Computed values

Crystal	Symmetry	System	Theory	Remark	Heat of formation [eV atom⁻¹]
NbRh2CuAl8	Cmmm	-	MACE-MPA-0 (machine-learned potential)	-	-0.33
Ga5AlN6	R3	-	r2SCAN meta-GGA	doubtful: it includes the strain energy of another functional's geometry	-0.84
hafnium germanate	Cmmm	-	r2SCAN meta-GGA	-	-2.81
K3Ta2NbS9	P4/mmm	-	DFT (PBE)	doubtful: it includes the strain energy of another functional's geometry	-0.97
TiSi2O6	C222	-	DFT (PBE)	-	-2.87
Mg2SbBr	R-3m	-	DFT (PBE)	-	-0.66
Mn2SeTe	-	2D sheet	DFT (PBEsol)	not the ground state	-0.04
Ti4S3Se5	P3m1	-	PET-MAD-S 1.6 (machine-learned potential)	doubtful: it includes the strain energy of another functional's geometry	-1.39